First-principles data

Crystal  Space group  Case  Functional  Remark  Result
niobium disilicide  P6₂22  freestanding [2-1-10]-oriented nanowire, 0.59 nm in diameter,, 9 atoms/cell, cell formula Nb₃Si₆, 300 K, I ∥ wire axis  PBEsol on rescaled r2SCAN geometries  not checked against measurements; partly reconstructed from the ideal cut; functionals differ widely on its moments  ballistic Landauer conductance 2.96 G₀; specific ballistic conductance Gb/A 0.844 ×10¹⁵ S/m²; ballistic conductance per area normalized to the bulk value 2.34; electrical conductivity normalized to the bulk value for the same constant relaxation time 2.04
ditantalum nitride  P-3m1  freestanding [0001]-oriented nanowire, 0.79 nm in diameter,, 18 atoms/cell, cell formula Ta₁₂N₆, 300 K, I ∥ wire axis  PBEsol on rescaled r2SCAN geometries  not checked against measurements  ballistic Landauer conductance 1.41 G₀; specific ballistic conductance Gb/A 0.225 ×10¹⁵ S/m²; ballistic conductance per area normalized to the bulk value 0.247; electrical conductivity normalized to the bulk value for the same constant relaxation time 0.0535; ratio of majority-spin to total ballistic conductance 46 %